Computed values

| formula | symmetry | case | theory | remark | result |
|---|---|---|---|---|---|
| the reaction cyclo[C(CCH2)CCCHCH]* → CH2CC(C)CHCHC* on Ni/Si-terminated NiSi(111) | - | - | RPBE//rev-vdW-DF2 | the surface itself rearranges; the barrier may be too low, as DFT didn't follow the whole path; a much lower path may exist | barrier height from the adsorbed reactant to the transition state 2.19 eV |
| amorphous In-Ga-Zn oxide (In:Ga:Zn = 2:2:1) | - | In atom (with a share of the trapped electrons; neighbours O at 2.13, 2.21, 2.25, 2.37 and 2.45 Å; nearest metal Ga at 2.59 Å; 3.74 Å from the defect) at interstitial H (charge -1; as a hydroxyl; nearest metals Zn at 2.3 Å, Zn at 2.4 Å, Ga at 2.7 Å, Zn at 2.7 Å and Ga at 2.7 Å) | HSE06 ΔSCF on r2SCAN geometries | not checked against measurements; a learned potential made the glass; the structure isn't a minimum in HSE06; metals trap two of the electrons, and in HSE06 such forms are almost never as stable as charge +1; without the cell's charged background, about 0.2 eV higher per unit of positive charge | In 3d core-level binding energy shift relative to the In average in the defect-free film -0.51 eV |
| monoclinic ZrO2 | - | Zr-site Hg (Hg_Zr), N↑ − N↓ equivalent to 0 μB at q = 0 and 1 μB at q = -1, higher-lying local minimum at q = -1 | DD-r2SCAN | one charge is never the lowest (negative U); one vibration describes it poorly; the host also self-traps holes; such barriers missed their lab check, and real ones can be far lower | ΔEb for hole capture, q = -1 (classical, from potential energy curves along the configuration coordinate) 2.46 eV; Marcus activation energy for hole capture by the defect in charge state -1 1.27 eV |
| wurtzite GaN with Sc on 16.7% of the cation sites | - | (0001) film at +3% biaxial strain, one quasi-random Ga40Sc8N48 cell | r2SCAN+rVV10 | - | effective coordination number of Ga 4.0; mean bond distance of Ga to its bonded neighbours 1.978 Å; effective coordination number of Sc 4.0; mean bond distance of Sc to its bonded neighbours 2.101 Å; effective coordination number of N 3.9; mean bond distance of N to its bonded neighbours 1.993 Å |
| non-crystalline In–Ga–Zn oxide with [In]:[Ga]:[Zn] = 1:2:1 | - | O atom (bonded to 1 Ga and 2 Zn at 1.82 to 1.90 Å), no defects, quench #1 | r2SCAN with semicore states | such values missed their lab check; a learned potential made the glass | ¹⁷O quadrupole coupling constant (C_Q) 5.05 MHz |
| 1,3-dimethylimidazol-2-ylidene adsorbed on bare Cu(111) | - | not dissociated, surface concentration 1.14E14 cm-2 | rev-vdW-DF2 | - | shortest bond from adsorbate C to surface Cu 1.99 Å |
| N vacancy with added S near the interface of SiO2 on Si3N4 | - | 1.1 Å into the a-SiO2 from interface 1 | TASK | one site in one model; shallow levels aren't counted | stable charge state at the VBM of amorphous Si3N4 1 e; stable charge q with the Fermi energy at the amorphous Si3N4 conduction-band edge -1 e |
| RuAl(110) at a terrace Br density of 1.0 per nm² | - | etch step *AlBr + *Br → AlBr2(g) (the Al is an adatom, and takes Br from the terrace), 1.00 nm² surface cell | RPBE//r2SCAN+rVV10 | not checked against measurements; a higher saddle may lie on the way; its electronic state is in doubt; r2SCAN+rVV10's magnetism here may be an artefact; the open-shell product is less sure | overall activation barrier including product desorption (maximum energy increase from any state to a subsequent one) 3.04 eV |
| OH-terminated 4H-SiC(0001) (one OH per surface Si atom) | - | etch step (*C)3Si(OH) + HF(g) → (*C)3SiF + H2O(g) (HF replacing OH), 0.98 nm² surface cell | HSE06-D3(BJ)//r2SCAN+rVV10 | on the hexagonally stacked one of this polytype's two terraces | calculated initial thin-slab band gap including surface states 3.38 eV; vacuum-referenced highest occupied eigenvalue of the slab prior to the step -6.29 eV; lowest unoccupied orbital energy of the initial slab on the absolute vacuum scale -2.91 eV; calculated Eg (thin slab with surface states, after the step, any gaseous product desorbed) 3.38 eV; E_HOMO − E_vac of the slab (after the step, any gaseous product desorbed) -6.43 eV; lowest unoccupied eigenvalue of the reacted slab, referenced to the vacuum level, with no gas-phase products present -3.05 eV |
| pristine Ru(0001) | - | (2,4-dimethylpentadienyl)(ethylcyclopentadienyl)ruthenium adsorbed on a full inhibitor layer of butanethiol (bound by BuSH → C4H9S* + ½ H2; 5.7 per nm²), less one molecule per cell,, 1.57 nm² supercell | r2SCAN+rVV10 | - | minimum molecule–inhibitor H–H distance 2.13 Å; h(Ru) of the precursor above the uppermost heavy atom of the unperturbed layer 2.4 Å; net charge of the adsorbed molecule by Bader charge analysis 0.01 e |
| the aqueous cleavage of the Si-H bond of Si(SiH3)3-H (a cluster model of silicon) by HO2⁻ (keeping its O-O bond) | - | 3 further explicit waters, etchant at 1 mol/L, associative path | ωB97M-V/SMD//B3LYP-D4 | this method missed its lab check | ΔGRC relative to isolated reactants (T = 25 °C) 22.6 kJ mol⁻¹; G(TS1) − G(separated reactants) for Si–O formation at 25 °C 34.1 kJ mol⁻¹; free energy ΔG of the reaction intermediate referenced to infinitely separated reactants (adduct, 25 °C) 22.6 kJ mol⁻¹; free energy of the Si–H cleavage/H-transfer transition state TS2 at 25 °C relative to the reactants at infinite separation 83.9 kJ mol⁻¹; free energy of the product complex with respect to the isolated reactants at 25 °C -23.7 kJ mol⁻¹ |
| Ti2Cu | No. 139 | - | r2SCAN + Boltzmann transport with electron-phonon scattering | this method missed its lab check | electrical resistivity due to phonon scattering at 295 K, current along a 25.0 micro-ohm cm; phonon-limited electrical resistivity along c at 295 K 28.3 micro-ohm cm; 295 K lattice-scattering resistivity ρph (harmonic mean over the three principal axes) 26.0 micro-ohm cm; EMFP at 295 K (ρλ product / phonon-limited resistivity) 6.64 nm |
| C54 TiSi2 | Fddd | Ga on Ti's site | DFT (r2SCAN) | not checked against measurements | minimum principal component of the elastic dipole tensor (positive = expansive) -1.0 eV; intermediate eigenvalue of the elastic dipole tensor (positive for lattice expansion) 3.7 eV; P1 (elastic dipole principal values ordered P1 ≥ P2 ≥ P3, positive for dilatation of the crystal) 6.7 eV |
| model SiOCH: methylated a-SiO2, 2.8 Si-CH3 nm⁻², 1.4 OH nm⁻² | - | reaction O-[C3H9Si]* + Ru(acac)2(CO)2 → O-Ru(acac)(CO)2* + [C3H9Si]acac (Ru(acac)2(CO)2 = bis(acetylacetonato)dicarbonylruthenium) at a full inhibitor layer of (dimethylamino)trimethylsilane (bound by SiMe3(NMe2) + H* → SiC3H9* + C2H7N; 0.7 per nm²), 1.45 nm² slab cell, gas phase at 10 Pa | transition-state theory on optB88-vdW//r2SCAN+rVV10 | not checked against measurements; one patch of a glass that a learned potential made; the slab may have a lower form; with estimated vibrations | log10 k_fwd (k_fwd in s⁻¹, adsorbed reactant) at 250 °C -21.2 |
| free-standing (001) slab of monoclinic (P21/c) HfO2 with 6 cation layers | - | 1 O adsorbed as peroxide per 26 Å² cell on each surface | one-shot HSE06 on r2SCAN+rVV10 orbitals and geometries | not checked against measurements | surface energy (mean of both faces, relative to the crystal and free O2 at 0 K) 1.78 J/m²; energy above the monoclinic bulk (space group P21/c), with O2 referenced to the free molecule at 0 K 488.5 meV per cation; chemisorption energy per O from O2 as a peroxo species on the bare film (negative when favoured) 0.271 eV; Δ(E_vac − E_VBM) relative to the bare film (bulk VBM, mean of the two faces) 0.13 eV |
| low-density a-InGaZnO4 model with ρ = 4.75 g·cm⁻³ | - | O atom (bonded to 1 Ga and 2 Zn at 1.86 to 1.96 Å), no defects, quench #2 | r2SCAN with semicore states | such values missed their lab check; a learned potential made the glass | ¹⁷O quadrupole coupling constant (C_Q) 4.51 MHz |